DFT results

The (La_Hf + F_O) complex in m-HfO₂ (charge state +1, total spin 1/2, O site with CN = 3 (avg. O–Hf 2.08 Å), point group ≈ C1) was studied in PBEsol on HSE06 geometries, where its sum of F atomic spin populations equals 0.00 electrons, its sum of Hf atomic spin populations equals -0.02 electrons, its sum of La atomic spin populations equals 0.03 electrons and its sum of O atomic spin populations equals 0.99 electrons. Within r2SCAN on HSE06 geometries, the (Fᵢ + Zr_Si) complex in low quartz (SiO₂) (q = 0, S = 1/2, approximately C1 symmetry) is found to have a sum of F atomic spin populations of 0.23 electrons, a sum of O atomic spin populations of 0.79 electrons, a sum of Si atomic spin populations of -0.01 electrons and a sum of Zr atomic spin populations of -0.01 electrons. The (Sr_Hf + F_O) complex in ordered Hf₀.₅Zr₀.₅O₂ (Pc, No. 7) (polar orthorhombic phase, alternating Hf/Zr (001) layers, charge state 0, S = 1/2, O site coordinated by 2 Hf and 1 Zr (average distance 2.11 Å), approximately C1 symmetry) was studied in DFT-HSE06 (remark: this charge is never the stable one; the defect's images may have set the spin's place), where its sum of F atomic spin populations equals 0.00 electrons, its sum of Hf atomic spin populations equals -0.03 electrons, its sum of O atomic spin populations equals 1.03 electrons, its sum of Sr atomic spin populations equals 0.01 electrons and its sum of Zr atomic spin populations equals -0.01 electrons.